Calculated properties

compound & space group & method & result \\
\hline
CdSb$_2$S$_3$Br$_2$ & C2/m & r2SCAN+rVV10 & density of states effective mass of holes 3.2 m0; VB effective density of states at 300 K 1.4e+20 cm⁻³; splitting of the top two valence bands 0.06 eV \\
HoPSe$_4$ & P-1 & r2SCAN+rVV10 & density of states effective mass of holes 2.8 m0; VB effective density of states at 300 K 1.2e+20 cm⁻³; splitting of the top two valence bands 0.08 eV \\
K$_2$ScUTe$_4$ & P2/m & hybrid DFT (HSE06) & density of states effective mass of holes 4.5 m0; VB effective density of states at 300 K 2.4e+20 cm⁻³ \\
Cd$_2$FeI$_6$ & C2/m & r2SCAN+U+rVV10 & density of states effective mass of holes 6.9 m0; VB effective density of states at 300 K 4.5e+20 cm⁻³; energy separation to the next valence band of the same spin 0.00 eV \\
Tl$_2$NiCl$_2$F$_2$ & C2/m & r2SCAN+U+rVV10 & density of states effective mass of holes 3.3 m0; VB effective density of states at 300 K 1.5e+20 cm⁻³; energy separation to the next valence band of the same spin 0.04 eV \\
C$_3$H$_{16}$Cd$_2$N$_2$O$_{14}$S$_3$ & P-1 & r2SCAN+rVV10 & density of states effective mass of holes 12 m0; VB effective density of states at 300 K 9.8e+20 cm⁻³; splitting of the top two valence bands 0.00 eV \\
K$_3$Sn$_5$Cl$_3$F$_{10}$ & Cmcm & r2SCAN+rVV10 & density of states effective mass of holes 5.6 m0; VB effective density of states at 300 K 3.4e+20 cm⁻³; splitting of the top two valence bands 0.00 eV \\
Sn2O3 & C2/m & r2SCAN+rVV10 & density of states effective mass of holes 3.6 m0; VB effective density of states at 300 K 1.7e+20 cm⁻³; splitting of the top two valence bands 0.76 eV \\
AuBS2 & C2/c & r2SCAN+rVV10 & density of states effective mass of holes 1.2 m0; VB effective density of states at 300 K 3.3e+19 cm⁻³; splitting of the top two valence bands 0.95 eV \\
PdSe$_8$Cl$_2$ & Pbca & r2SCAN+rVV10 & density of states effective mass of holes 4.0 m0; VB effective density of states at 300 K 2e+20 cm⁻³; splitting of the top two valence bands 0.00 eV \\
C$_6$H$_8$AgBrN$_2$ & P2$_1$/c & r2SCAN+rVV10 & density of states effective mass of holes 6.1 m0; VB effective density of states at 300 K 3.8e+20 cm⁻³; splitting of the top two valence bands 0.00 eV \\
HfCl2 & P21/m & r2SCAN+rVV10 & density of states effective mass of holes 1.7 m0; VB effective density of states at 300 K 5.4e+19 cm⁻³; splitting of the top two valence bands 0.05 eV \\
In4Se3S & Pmn21 & r2SCAN+rVV10 & density of states effective mass of holes 1.1 m0; VB effective density of states at 300 K 2.7e+19 cm⁻³; splitting of the top two valence bands 0.00 eV \\
Mg$_2$CrBr$_6$ & C2/m & r2SCAN+U+rVV10 & density of states effective mass of holes 7.2 m0; VB effective density of states at 300 K 4.8e+20 cm⁻³; energy separation to the next valence band of the same spin 1.14 eV \\
V$_2$O$_5$ & P2$_1$/c & r2SCAN+rVV10 & density of states effective mass of holes 12 m0; VB effective density of states at 300 K 9.9e+20 cm⁻³; splitting of the top two valence bands 0.00 eV \\
SrV$_2$O$_2$F$_8$ & C2/m & r2SCAN+rVV10 & density of states effective mass of holes 11 m0; VB effective density of states at 300 K 9.6e+20 cm⁻³; splitting of the top two valence bands 0.00 eV \\
PtSeO$_3$ & C2/m & r2SCAN+rVV10 & density of states effective mass of holes 3.3 m0; VB effective density of states at 300 K 1.5e+20 cm⁻³; splitting of the top two valence bands 0.26 eV \\
AuSbO$_4$ & Cmmm & r2SCAN+rVV10 & density of states effective mass of holes 3.2 m0; VB effective density of states at 300 K 1.4e+20 cm⁻³; splitting of the top two valence bands 0.08 eV \\
Pt$_2$SnS$_6$ & C2/m & r2SCAN+rVV10 & density of states effective mass of holes 3.5 m0; VB effective density of states at 300 K 1.6e+20 cm⁻³; splitting of the top two valence bands 0.16 eV \\
C$_{10}$H$_8$N$_6$Se$_2$Zn & Cmce & r2SCAN+rVV10 & density of states effective mass of holes 14 m0; VB effective density of states at 300 K 1.3e+21 cm⁻³; splitting of the top two valence bands 0.00 eV \\
BiInSe$_3$ & Cmc2$_1$ & r2SCAN+rVV10 & density of states effective mass of holes 1.5 m0; VB effective density of states at 300 K 4.5e+19 cm⁻³; splitting of the top two valence bands 0.00 eV \\
Na$_2$TlOsBr$_8$ & P2/m & r2SCAN+rVV10 & density of states effective mass of holes 4.8 m0; VB effective density of states at 300 K 2.6e+20 cm⁻³; energy separation to the next valence band of the same spin 0.26 eV \\
ZrSnS$_4$ & C2/m & r2SCAN+rVV10 & density of states effective mass of holes 2.5 m0; VB effective density of states at 300 K 9.9e+19 cm⁻³; splitting of the top two valence bands 0.12 eV \\
Pb2TcBr8 & C2/m & r2SCAN+rVV10 & density of states effective mass of holes 6.1 m0; VB effective density of states at 300 K 3.7e+20 cm⁻³; energy separation to the next valence band of the same spin 0.01 eV \\
BiAlSe3 & Ama2 & r2SCAN+rVV10 & density of states effective mass of holes 2.3 m0; VB effective density of states at 300 K 8.6e+19 cm⁻³; splitting of the top two valence bands 0.22 eV \\
GdDyS$_2$Cl$_2$ & Pmm2 & r2SCAN+rVV10 & density of states effective mass of holes 1.8 m0; VB effective density of states at 300 K 6.3e+19 cm⁻³; energy separation to the next valence band of the same spin 0.13 eV \\
C$_5$H$_3$ClCuN$_2$O$_2$ & Pbcm & r2SCAN+rVV10 & density of states effective mass of holes 4.7 m0; VB effective density of states at 300 K 2.5e+20 cm⁻³; energy separation to the next valence band of the same spin 0.32 eV \\
NaPH$_2$Se$_2$ & C2/m & r2SCAN+rVV10 & density of states effective mass of holes 2.1 m0; VB effective density of states at 300 K 7.8e+19 cm⁻³; splitting of the top two valence bands 0.17 eV \\
NaAuSiH6 & P1 & r2SCAN+rVV10 & density of states effective mass of holes 3.2 m0; VB effective density of states at 300 K 1.4e+20 cm⁻³; splitting of the top two valence bands 0.55 eV \\
BiGaSe$_3$ & Ama2 & r2SCAN+rVV10 & density of states effective mass of holes 2.5 m0; VB effective density of states at 300 K 1e+20 cm⁻³; splitting of the top two valence bands 0.17 eV \\
ordered Cd$_{0.5}$Zn$_{0.5}$Cl$_2$ & C2/m & r2SCAN+rVV10 & density of states effective mass of holes 10 m0; VB effective density of states at 300 K 8.1e+20 cm⁻³; splitting of the top two valence bands 0.00 eV \\
TlBrF & Pm & r2SCAN+rVV10 & density of states effective mass of holes 1.4 m0; VB effective density of states at 300 K 4.2e+19 cm⁻³; splitting of the top two valence bands 0.22 eV \\